[r²SCAN] RhMgF₆ [P312, trigonal]: rate of change of the band gap with pressure = -0.8 meV/GPa, calculated slope of E_g versus the natural logarithm of volume = 0.06 eV, calculated volume deformation potential of the minimum direct band gap = 0.13 eV, volume dependence of the magnetic moment, ∂ln m/∂ln V = 0.07, bulk modulus under hydrostatic loading = 70.0 GPa
[r2SCAN+rVV10] BiAs₂S₄ [P1, triclinic]: rate of change of the band gap with pressure = -84.2 meV/GPa, calculated slope of E_g versus the natural logarithm of volume = 1.84 eV, calculated volume deformation potential of the minimum direct band gap = 1.04 eV, bulk modulus under hydrostatic loading = 21.8 GPa
[r²SCAN] La₄Sr₃O₉ [Cc, monoclinic]: rate of change of the band gap with pressure = -8.9 meV/GPa, calculated slope of E_g versus the natural logarithm of volume = 0.88 eV, calculated volume deformation potential of the minimum direct band gap = 0.66 eV, bulk modulus under hydrostatic loading = 98.5 GPa
[r2SCAN+U] Mn₂SnV₃P₆O₂₄ [P1, triclinic]: rate of change of the band gap with pressure = -3.8 meV/GPa, calculated slope of E_g versus the natural logarithm of volume = 0.54 eV, calculated volume deformation potential of the minimum direct band gap = 0.52 eV, volume dependence of the magnetic moment, ∂ln m/∂ln V = 0.13, bulk modulus under hydrostatic loading = 142 GPa
[r2SCAN+rVV10] N₂H₈PdCl₆ [P2₁/c, monoclinic]: rate of change of the band gap with pressure = -107 meV/GPa, calculated slope of E_g versus the natural logarithm of volume = 2.12 eV, calculated volume deformation potential of the minimum direct band gap = 2.12 eV, bulk modulus under hydrostatic loading = 19.8 GPa
[r2SCAN+rVV10] C₁₀H₇Br₃N₂O [P-1, triclinic]: rate of change of the band gap with pressure = -91.4 meV/GPa, calculated slope of E_g versus the natural logarithm of volume = 1.19 eV, calculated volume deformation potential of the minimum direct band gap = 1.11 eV, bulk modulus under hydrostatic loading = 13.0 GPa
[r²SCAN] Ti₂GeO₆ [P4₂/mnm, tetragonal]: rate of change of the band gap with pressure = 4.8 meV/GPa, calculated slope of E_g versus the natural logarithm of volume = -1.13 eV, calculated volume deformation potential of the minimum direct band gap = -1.13 eV, bulk modulus under hydrostatic loading = 235 GPa
[r²SCAN] NaCu(IO3)3 [P-1]: rate of change of the band gap with pressure = -26.2 meV/GPa, calculated slope of E_g versus the natural logarithm of volume = 0.72 eV, calculated volume deformation potential of the minimum direct band gap = 0.16 eV, volume dependence of the magnetic moment, ∂ln m/∂ln V = -0.02, bulk modulus under hydrostatic loading = 27.5 GPa